DFT results

Crystal & Functional & Remark & ΔH$_{rxn}$(298 K) [eV] \\
\hline
the reaction Ti(N(CH3)2)4(g) + 1/3 Si3H8(g) → TiSi(s) + 4 CH3NCH2(g) + 10/3 H2(g) & ωB97M-V with measured sublimation enthalpies and rev-vdW-DF2's formation energy of the solid & this method missed its lab check & 3.52 \\